Computed values

PBEsol ΔSCF on r2SCAN+rVV10 geometries predicts that a surface Ti atom (bonded to 5 N, and to Cl of the adsorbate; level with the adsorbate-free surface's top heavy atom; one of 3 alike) beside intact adsorbed InCl3 on clean (100)-oriented TiN surface (coverage 0.86 per nm²) (remark: its lab check passed, but had no case like this; partly dissociated, with a bond stretched by over 18%; its calibration, in a metal, may not carry over) has a Ti 2p3/2 BE (vs. E_F, one-point calibration to experiment) of 455.08 eV.
HSE06 ΔSCF on r2SCAN+rVV10 geometries predicts that a surface Ti atom (bonded to 4 O, and to 2 F of the adsorbate; 1.6 Å below the adsorbate-free surface's top heavy atom) beside reacted NF3 (split into NO (with O from the slab, with no bond to the surface) and 3 × F (on Ti)) on hydroxylated (001) surface of anatase TiO2 with 4.7 terminal OH groups per nm² (coverage 0.78 per nm²) (remark: its lab check passed, but had no case like this; the real surface's full reconstruction is left out; its calibration, in a metal, may not carry over; other products may be lower; less sure for a transition metal in a compound) has a Ti 2p3/2 binding energy (referenced to the vacuum level of the adsorbate-free surface, calibrated to one measured line) of 463.96 eV.
HSE06 ΔSCF on r2SCAN+rVV10 geometries gives a Ti atom (in Cl3Ti; bonded to 3 Cl, and to 2 Ge of the surface) of the adsorbed product of the step TiCl4 → TiCl3* + Cl* on bare Ge(100), with buckled dimers (p(2×2)) (coverage 0.78 per nm²) (remark: its lab check passed, but had no case like this; its calibration, in a metal, may not carry over; the product may have lower forms; less sure, as electrons probably drifted into a level that the hole pulls down; less sure for a transition metal in a compound) a Ti 2p3/2 binding energy (referenced to the vacuum level of the adsorbate-free surface, calibrated to one measured line) of 460.39 eV.
RPBE ΔSCF on r2SCAN+rVV10 geometries predicts that a surface Ti atom (bonded to 9 Ti, and to Cl and Si of the adsorbate; 0.1 Å above the adsorbate-free surface's top heavy atom) beside reacted SiMe3Cl (split into C3H7Si (on Ti), 2 × H (on Ti) and Cl (on Ti)) on bare Ti(0001) (coverage 0.84 per nm²) (remark: its lab check passed, but had no case like this; other products may be lower) has a Ti 2p3/2 BE (vs. E_F, one-point calibration to experiment) of 453.83 eV and a Ti 2p3/2 CLS relative to the substrate component of 0.09 eV.
PBEsol ΔSCF on r2SCAN geometries gives a Ti atom (bonded to 5 N at 1.98 to 2.17 Å and 1 F at 2.03 Å; bonded to the added F; in the electrode's outer plane) at interstitial F (1.7 Å into the amorphous HfO2 from the electrode's outer plane) in a stack of TiN(001)/a-HfO2/TiN(001) MIM structure (remark: atoms' shifts narrowly missed their lab check; one small model of the interface; the stack has a lower, rebuilt form; includes a wider rearrangement of the stack; atoms move off their sites) a Ti 2p3/2 core-electron binding energy (CEBE) from the Fermi level, with one-line calibration to experiment of 455.52 eV, a Ti 2p core-level shift relative to the mean binding energy inside the defect-free electrode of -0.09 eV, an initial-state Ti 2p CLS vs. the mean electrode-interior line without the defect of -0.12 eV and a final-state shift ΔE_final(Ti 2p) from the defect-free electrode-interior average of 0.03 eV.